crystal; system; functional; remark; result
Si dangling bond back-bonded to two Si and one O near the HfSiO4/Si(001) interface; 0.6 Å into the Si from interface 2, the lower (001) face of Si against HfSiO4, total charge 0, reaction: Si-H + HF → Si-F + H2; DFT-HSE06; "one path at one site in one model; an end point may not be fully relaxed; the path dips below its start; not checked against measurements"; initial-state energy relative to the isolated neutral passivated site and gas-phase HF -0.09 eV
gaseous InMeEt; name: ethyl(methyl)indium; G0W0@ωB97X-D3(BJ)//ωB97X-D3(BJ); not checked against measurements; "binding energy of occupied level 13, counted from the highest, with levels of like energy grouped 23.4 eV; binding energy of occupied level 14, counted from the highest, with levels of like energy grouped 23.8 eV; binding energy of occupied level 15, counted from the highest, with levels of like energy grouped 24.1 eV"